Computed values

formula & symmetry & system & functional & remark & substitution energy [eV] \\
\hline
Au6Zn8Sn & R-3 & Ni substituting for Zn (6-fold site), 1 in 16 & vdW-DF & doubtful: it includes the strain energy of another functional's geometry & 1.01 \\
Y8Ge5S & I-4 & substitutional Sb impurity at the Ge site (site 2 of 2), 1 in 10 & GGA-PBEsol & - & -0.19 \\
Co7Ti4Ge6 & Im-3m & substitutional Ir impurity at the Ge site, 1 in 12 & r2SCAN+rVV10 & - & 0.88 \\
ordered In0.5Ga0.5N & Pc & substitutional O impurity at the N site (site 3 of 4), 1 in 16 & HSE & - & -1.53 \\
Cd3S2Se & Fdd2 & Te substituting for Se, 1 in 4 & r²SCAN & - & 0.55 \\
InSeO3F & P21/m & substitutional H impurity at the O site (2-fold site), 1 in 12 & r²SCAN & - & 3.75 \\
Sn3SeTe2 & P-3m1 & substitutional P impurity at the Se site, 1 in 4 & rMS-RPBEl & doubtful: it includes the strain energy of another functional's geometry & 0.90 \\
Zn3Cd4S7 & Imm2 & substitutional As impurity at the S site (site 4 of 7), 1 in 14 & r²SCAN & - & 2.54 \\
Ti4GaGeN2 & P-6m2 & Sn substituting for Ga, 1 in 4 & r²SCAN & doubtful & 0.52 \\
W2VB2 & P4/mbm & substitutional Ti impurity at the vanadium site, 1 in 6 & optB88-vdW & doubtful: it includes the strain energy of another functional's geometry & -0.21 \\
SnAg3 & Pm-3m & substitutional Cd impurity at the Ag site, 1 in 24 & HSE & - & -0.06 \\
TiNi3Si8 & R-3m & Co substituting for Ni (site 2 of 2), 1 in 12 & optB88-vdW & doubtful: it includes the strain energy of another functional's geometry & -0.67 \\